compound  symmetry  case  functional  result
Ag2Sc2Te3Se  Pc  -  r2SCAN  calculated direct gap Eg,dir 1.931 eV
C2H5O3Re  P2_1/c  pressurized to 6 GPa  r²SCAN+D3(BJ)  calculated direct gap Eg,dir 3.473 eV
W3S2Se2Te2  P3m1  at 0.5 GPa  HSE06+D3  calculated direct gap Eg,dir 1.991 eV; hole effective mass (harmonic mean over directions) 0.957 m₀
LaAg5Se4  C2/m  on the lattice of LaAg5S4  HSE06  calculated direct gap Eg,dir 0.763 eV
CsRb2CdF5  Immm  biaxial ε∥ = -2.25%, (100) plane  r2SCAN  calculated direct gap Eg,dir 5.268 eV
Sc2SeTe2  R-3m  biaxial ε∥ = +2.4%, (0001) plane  rVV10  calculated direct gap Eg,dir 0.922 eV
CsSrP  P4/nmm  keeping the CsCaP lattice  LDA (VWN)  calculated direct gap Eg,dir 1.323 eV
Te2SeSO8  Cm  under uniaxial strain of +1% in the [010] direction  GLLB-SC  calculated direct gap Eg,dir 4.861 eV
MgZnHg2Te4  I-42m  biaxial ε∥ = +3%, (001) plane  PBEsol  calculated direct gap Eg,dir 0.288 eV
CSe2  Cmce  pressurized to 3 GPa  r²SCAN+rVV10  calculated direct gap Eg,dir 1.621 eV
BaPtO3  Cmcm  -  HSE06  calculated direct gap Eg,dir 2.526 eV
Ni2In-type SrF2  -  pressurized to 12 GPa  B3LYP  calculated direct gap Eg,dir 9.345 eV; median energy of optical transitions 17.43 eV
Ga2SbP  Pmc2_1  -  HSE06  calculated direct gap Eg,dir 0.853 eV; GH 43.43 GPa; Young's modulus E in the Hill approximation 107.3 GPa; VRH Poisson's ratio 0.235; Vickers hardness (empirical model) 6.558 GPa; polycrystalline P-wave velocity 5.018 km/s
Sr2CaBi2  Cmc2_1  -  B3LYP  calculated direct gap Eg,dir 1.286 eV
PbTiAs2O8  C2/m  (010) biaxial strain, ε∥ = +4.5%, ε⊥ = 0  MGGAC  calculated direct gap Eg,dir 3.212 eV
Ba2SnTiO6  Fm-3m  keeping the Pb2SnTiO6 lattice  HSE06  calculated direct gap Eg,dir 4.908 eV
C12H24N2S2  P-1  -  evGW0@r²SCAN  calculated direct gap Eg,dir 4.978 eV
Cs2SrBe2F8  R-3m  -  HSE06  calculated direct gap Eg,dir 9.099 eV
KAlTe2  P4_2/m  (001) biaxial strain, ε∥ = +3%, ε⊥ = 0  GW (G0W0 from r²SCAN)  calculated direct gap Eg,dir 4.322 eV
InHOSe  P2_1/m  -  PBEsol  calculated direct gap Eg,dir 0.706 eV
GeBr3  R-3  keeping the GeI3 lattice  HSE06+D3  calculated direct gap Eg,dir 3.902 eV
C14H8O2  P2_1/c  pressurized to 1.5 GPa  r²SCAN0  calculated direct gap Eg,dir 4.236 eV
Ga7P2As3Sb2  Cm  at 1 GPa  WC  calculated direct gap Eg,dir 0.162 eV
Be4Zn2Se5Te  P3m1  -  r2SCAN  calculated direct gap Eg,dir 2.414 eV